Computed values

Compound; System; Functional; Remark; Initial-state In 1s core-level binding energy shift relative to the In average in the defect-free film [eV]; Defect-induced initial-state shift in the In 1s binding energy of the same atom [eV]
amorphous InGaZnO4 quenched at 270 K/ps; "In atom (bonded to 6 O; 3.90 Å from the defect) at interstitial H (charge +1; as a hydroxyl; nearest metals Ga at 2.3 Å, Ga at 2.5 Å, In at 3.2 Å, Ga at 3.4 Å and In at 3.5 Å)"; DFT (r2SCAN); "not checked against measurements; a learned potential made the glass; includes a lasting rearrangement of the glass; without the cell's charged background, about 0.2 eV higher per unit of positive charge; with the core hole its sign may differ"; 0.54; 0.04